First-principles data

1. dissociation of adsorbed SiH₃OH into adsorbed SiH₂OH and H on Ru(10-15): harmonic transition-state theory on RPBE//rev-vdW-DF2 (remark: a bond is so stretched that an adsorbate may be little more than its pieces; it probably has a faster way to split; no saddle, as the path falls straight to the products; a reactant or product has no intact minimum) log10 of the reverse rate coefficient in s⁻¹ per surface site at 300 °C, for unit coverages of the reacting species 10.7
2. cubic Dy₂O₃, Ti atom occupying a Dy lattice site, site 8a, first coordination shell 6 × O, average site–O distance 2.28 Å: HSE06 hybrid DFT (remark: this method missed its lab check on levels) free-to-bound emission linewidth at 300 K (hole capture in charge state 0) 0.71 eV
3. polar orthorhombic (Pca21) Hf0.5Zr0.5O2 with Gd on 6.25% of the cation sites and compensating vacancies on 1.56% of the O sites, (001) film at 0% biaxial strain, one quasi-random Hf15Zr15Gd2O63 cell, uniform polarization reversal with oxygen crossing the cation planes, through Pbcm: r2SCAN meta-GGA (remark: the same calculation in r2SCAN+rVV10 missed its lab check; real films switch at far lower fields) E_c (intrinsic, max. path slope, forward) 17.9 MV/cm, intrinsic switching field from the maximum slope of the energy path, backward 17.3 MV/cm
4. the aqueous cleavage of the Si-H bond of SiH(SiH3)2-H (a cluster model of silicon) by HF2⁻, 3 further explicit waters, etchant at 1 mol/L, associative path: LC-ωPBE-D3(BJ)/SMD//B3LYP-D4 (remark: this method missed its lab check) Gibbs energy of activation at 25 °C taken as the largest increase from the reactants or any preceding minimum 82.9 kJ/mol, log10 of the Eyring rate constant per bond (s⁻¹) at 25 °C and 1 M etchant -1.7
5. rhombohedral MoS₂, Al atom occupying a Mo lattice site: HSE06 hybrid DFT (remark: the carriers may be the host's own; not checked against measurements) zero-phonon line energy E_ZPL for capture of an electron by the defect with charge 0 1.09 eV, structural relaxation energy after a defect of charge 0 captures an electron 0.08 eV, E_em (radiative e⁻ capture, initial charge 0) 1.01 eV, full width at half maximum of the emission band at 300 K for electron capture at charge 0 0.15 eV
6. LiF(100), reaction Li* + F* + SiH4(g) → Li vacancy + LiH(g) + SiH3F(g) at a top Li atom (originally bonded to 5 F), 1.18 nm² cell: r2SCAN+rVV10 (remark: this method missed its lab check on which materials etch) ΔE_overall per atom removed 5.14 eV
7. ZrHfO₄ (space group Pc), interstitial H, total spin moment of 1 μB in the 0 charge state and 0 μB in the -1 charge state: r2SCAN meta-GGA (remark: one charge is never the lowest (negative U); this method missed its lab check) trap level E_t − E_v (-/0) 1.99 eV, trap depth E_c − E_t (-/0) 2.48 eV
8. polar orthorhombic (Pca21) HfO2 with Ba on 3.12% of the cation sites and compensating vacancies on 1.56% of the O sites, (001) film at -1% biaxial strain, one quasi-random Hf31BaO63 cell: r2SCAN+rVV10 ρ 10.513 g/cm^3, effective polar vibrational mode frequency 315 cm-1